{"formula": "LaIr2O6", "sg": "P-31m", "xc": "r²SCAN", "gap slope with pressure [meV/GPa]": -2.3, "calculated gap slope with log volume [eV]": 0.33, "calculated least direct gap slope with log volume [eV]": 0.63, "log moment slope with log volume": 0.24, "hydrostatic bulk modulus [GPa]": 145}